Task: estimate the DFT (r2SCAN) result for neutral Hg on the Cd site (site 2 of 5) in Cd5 Hg1 Mg1 Te7 [P1, #1] (28-atom host supercell, chemical potentials taken from the elemental phases).
Answer: E$_{form}$ 0.77 eV

Task: estimate the hybrid DFT (HSE06) result for a neutral vacancy on the Rh sublattice in Mo1 P1 Rh1 [Pnma, #62] (24-atom host supercell, chemical potentials taken from the elemental phases) (remark: doubtful: it includes the strain energy of another functional's geometry).
Answer: E$_{form}$ 2.68 eV

Task: estimate the LAK result for a neutral vacancy on the In sublattice in Ga1 In2 Te3 [P$\bar{3}$m1, #164] (24-atom host supercell, chemical potentials taken from the elemental phases) (remark: doubtful: it includes the strain energy of another functional's geometry).
Answer: E$_{form}$ -0.07 eV

Task: estimate the DFT (LDA) result for neutral W on the Se site (site 2 of 2) in Nb1 S4 Se4 W3 [P$\bar{6}$m2, #187] (36-atom host supercell, chemical potentials taken from the elemental phases) (remark: doubtful: it includes the strain energy of another functional's geometry).
Answer: E$_{form}$ 4.64 eV

Task: estimate the PET-OMAD-S (machine-learned potential) result for a neutral vacancy on the C sublattice (next to 6 Ti) in C4 Mo1 Ti7 [R3m, #160] (24-atom host supercell, chemical potentials taken from the elemental phases).
Answer: E$_{form}$ 2.88 eV

Task: estimate the MACE-MPA-0 (machine-learned potential) result for a neutral vacancy on the H sublattice (site 2 of 2) in Al1 Cs1 F4 H4 O2 [C2/c, #15] (24-atom host supercell, chemical potentials taken from the elemental phases).
Answer: E$_{form}$ 2.65 eV

Q: What does optB86b-vdW give for a neutral O interstitial defect in Pt2 Sc1 Sn1 [P6$_{3}$/mmc, #194] (32-atom host supercell, chemical potentials taken from the elemental phases) (remark: doubtful: it includes the strain energy of another functional's geometry)?
A: The E$_{form}$ is -1.94 eV.

Q: What does DFT (r2SCAN) give for a neutral vacancy on the P sublattice in Hf1 P3 Rh6 Si1 [P$\bar{6}$, #174] (33-atom host supercell, chemical potentials taken from the elemental phases)?
A: The E$_{form}$ is 3.13 eV.

Task: estimate the DFT-PBEsol result for a neutral vacancy on the Te sublattice in Bi1 Te1 U1 [P4/nmm, #129] (24-atom host supercell, chemical potentials taken from the elemental phases).
Answer: E$_{form}$ 3.90 eV

Task: estimate the hybrid DFT (HSE06) result for neutral Cr on the Ti site in ordered Hf$_{0.5}$Ti$_{0.5}$Cr$_{2}$ [F$\bar{4}$3m, #216] (24-atom host supercell, chemical potentials taken from the elemental phases) (remark: doubtful: it includes the strain energy of another functional's geometry).
Answer: E$_{form}$ 2.61 eV

Q: What does hybrid DFT (HSE06) give for a neutral native Au interstitial in Au1 Co1 In3 [P3m1, #156] (30-atom host supercell, chemical potentials taken from the elemental phases) (remark: doubtful: it includes the strain energy of another functional's geometry)?
A: The E$_{form}$ is 1.15 eV.

Q: What does r²SCAN+D3(BJ)-ATM give for neutral S on the Cu site in Cu3 Fr1 S2 [P$\bar{3}$m1, #164] (36-atom host supercell, chemical potentials taken from the elemental phases) (remark: doubtful: it includes the strain energy of another functional's geometry)?
A: The E$_{form}$ is 1.28 eV.

Task: estimate the DFT (r2SCAN) result for a neutral vacancy on the In sublattice (site 1 of 3) in ordered InP$_{0.8}$As$_{0.2}$ [C2/m, #12] (30-atom host supercell, chemical potentials taken from the elemental phases).
Answer: E$_{form}$ 2.38 eV

Task: estimate the DFT (r2SCAN) result for a neutral vacancy on the O sublattice (next to 2 Ge and 1 Si) in ordered Ge$_{0.5}$Si$_{0.5}$O$_{2}$ [I4$_{1}$md, #109] (48-atom host supercell, chemical potentials taken from the elemental phases).
Answer: E$_{form}$ 5.40 eV

Task: estimate the rVV10 result for a neutral vacancy on the S sublattice (site 6 of 7) in S7 Se1 Sn3 Zr1 [P1, #1] (24-atom host supercell, chemical potentials taken from the elemental phases).
Answer: E$_{form}$ 1.40 eV

Task: estimate the DFT (LDA) result for a neutral V-on-Co antisite in VCoGe [F-43m] (24-atom cell, from the pure elements) (remark: doubtful: it includes the strain energy of another functional's geometry).
Answer: E$_{form}$ 3.76 eV

Q: What does r²SCAN+D3(BJ) give for a neutral Cl vacancy in Cs2SnCl6 [P-3m1] (27-atom cell, from the pure elements) (remark: doubtful: it includes the strain energy of another functional's geometry)?
A: The E$_{form}$ is 2.51 eV.

Task: estimate the DFT-PBEsol result for a neutral vacancy on the Al sublattice (site 1 of 2) in ordered Ga$_{0.25}$Al$_{0.75}$N [I$\bar{4}$2m, #121] (40-atom host supercell, chemical potentials taken from the elemental phases).
Answer: E$_{form}$ 9.47 eV

Q: What does PET-OMat-S (machine-learned potential) give for a neutral native Zn interstitial in Hg1 Se6 Zn5 [R3, #146] (24-atom host supercell, chemical potentials taken from the elemental phases)?
A: The E$_{form}$ is 1.80 eV.

Task: estimate the r²SCAN+D3(BJ) result for a neutral B interstitial defect in Si3 Yb1 [I4/mmm, #139] (64-site supercell, μ_Yb at the Yb-rich limit).
Answer: E$_{form}$ 1.60 eV

Task: estimate the DFT (r2SCAN) result for a neutral vacancy on the Sb sublattice (4-fold site) in Ir1 La1 Rh1 Sb2 [P4/nmm, #129] (30-atom host supercell, chemical potentials taken from the elemental phases).
Answer: E$_{form}$ 2.31 eV

Task: estimate the AM05 result for neutral Al on the Cu site (next to 6 Al, 4 Cu and 2 Ni) in Al4 Cu5 Ni1 [Cm, #8] (30-atom host supercell, chemical potentials taken from the elemental phases) (remark: doubtful: it includes the strain energy of another functional's geometry).
Answer: E$_{form}$ 0.16 eV

Q: What does DFT (r2SCAN) give for a neutral Rh vacancy in Zr2RhNiCu2In2 [P-4m2] (32-atom cell, from the pure elements)?
A: The E$_{form}$ is 1.58 eV.

Task: estimate the DFT-PBEsol result for a neutral As-on-In antisite (site 5 of 6) in In6GaAs5Sb2 [Cm] (42-atom cell, from the pure elements).
Answer: E$_{form}$ 1.65 eV